DFT results

Formula, Space group, System, Functional, Remark, Result, experiment
Sr2RhCoSi2, P-4m2, "Pb substituting for Si, 12.5% Pb", DFT (PBEsol), -, DOS within ~0.4 eV of EF 0.583 states/eV per atom, -
Sr2Au4AgZn3, C222, "Co_Zn (5-fold site), site fraction 1/9", DFT (PBEsol), -, DOS within ~0.4 eV of EF 0.482 states/eV per atom; spin polarization near EF -16.40 %; total spin magnetic moment of the cell 1.264 Bohr magnetons; largest local magnetic moment (spin contribution) 1.378 Bohr magnetons, -
Ba4CaNb3O12, Im-3m, -, r2SCAN meta-GGA, -, DOS within ~0.4 eV of EF 0.275 states/eV per atom, -
Ta5As2P3, P-6m2, -, r2SCAN meta-GGA, -, DOS within ~0.4 eV of EF 0.159 states/eV per atom, -
Hf2Ta2V3C7, R3m, "N_C (site 5 of 7), N doping level: 14.3%", HSE06 hybrid DFT, -, DOS within ~0.4 eV of EF 0.268 states/eV per atom, -
Y6In5Ga, C2/m, "neutral Y vacancy (next to 1 Ga, 7 In and 6 Y), 36-atom cell", HSEsol, -, DOS within ~0.4 eV of EF 0.460 states/eV per atom, -
Co6Ni7Cu, P3m1, -, r2SCAN meta-GGA, -, DOS within ~0.4 eV of EF 0.912 states/eV per atom; spin polarization near EF -71.01 %; largest local magnetic moment (spin contribution) 2.047 Bohr magnetons, -
MgCr6P4, P-6m2, "V_P^0 (9-fold site), 33-atom simulation cell", DFT-LDA, -, DOS within ~0.4 eV of EF 1.047 states/eV per atom; total spin magnetic moment of the cell 0.004 Bohr magnetons; largest local magnetic moment (spin contribution) 0.001 Bohr magnetons, -
Pt11Al5, P2/m, "neutral Pt vacancy (site 5 of 7), 32-atom cell", r2SCAN+SOC, -, DOS within ~0.4 eV of EF 0.353 states/eV per atom, -
Y8Si5As, I-4, -, HSE06 hybrid DFT, -, DOS within ~0.4 eV of EF 0.540 states/eV per atom, -
Hf5Sn3, P63/mcm, "Nb substituting for Hf (8-fold site), 1 in 20", HSE12s, -, DOS within ~0.4 eV of EF 0.465 states/eV per atom, -
ZnNi2Se4, I41/amd, -, OFR2, -, DOS within ~0.4 eV of EF 0.632 states/eV per atom, -
Sr7In3O2, P2/m, "Bi_In (next to 2 In and 10 Sr), site fraction 1/6", SCAN+rVV10, -, DOS within ~0.4 eV of EF 0.410 states/eV per atom, -
Fe, I4/mmm, -, DFT (PBEsol), -, DOS within ~0.4 eV of EF 1.631 states/eV per atom; largest local magnetic moment (spin contribution) 0.000 Bohr magnetons, "Fe (fcc, Fm-3m): ordered moment 0.7 μB (for Fe, metastable fcc phase)"
hcp Ti, -, "Ga_Ti, site fraction 1/36", DFT (PBEsol), -, DOS within ~0.4 eV of EF 1.245 states/eV per atom, -
NbSe2, P63/mmc, "Pt_Nb (site 2 of 2), site fraction 1/16", r2SCAN+D3(BJ), "doubtful: the cells may differ in a second way, such as a distortion that only some of them made, so their differences needn't come from the stated change", DOS within ~0.4 eV of EF 0.486 states/eV per atom, -
Sc10Ga3As3, P-62m, "Ti_Sc (next to 3 As, 3 Ga and 2 Sc), Ti doping level: 10%", LAK, "doubtful: the average over energy may be far from the value at the Fermi level itself, and can even change the other way", DOS within ~0.4 eV of EF 0.653 states/eV per atom, -
Mg2IrAl3, P63/mmc, -, r2SCAN+D3(BJ)-ATM, -, DOS within ~0.4 eV of EF 0.371 states/eV per atom, -
Sc4AgZn2In, R-3m, "Hg_Zn, site fraction 1/8", AM05, -, DOS within ~0.4 eV of EF 0.876 states/eV per atom, -
Sc4As2SeS, P2/m, -, r2SCAN meta-GGA, -, DOS within ~0.4 eV of EF 0.388 states/eV per atom, -
Sb6S2Se2Te5, P-1, "neutral Se-on-Sb antisite (next to 1 S), 30-atom cell", r2SCAN+D3(BJ), -, DOS within ~0.4 eV of EF 0.150 states/eV per atom, -
BaAg2Sn2, Fmmm, -, r2SCAN meta-GGA, -, DOS within ~0.4 eV of EF 0.380 states/eV per atom, -
Pt5AlSi, P4/mmm, "Ga_Al, site fraction 1/4", SOGGA11, -, DOS within ~0.4 eV of EF 0.450 states/eV per atom, -
D1a WNi4, -, "Mo_W, Mo doping level: 25%", DFT (PBEsol), -, DOS within ~0.4 eV of EF 1.017 states/eV per atom, -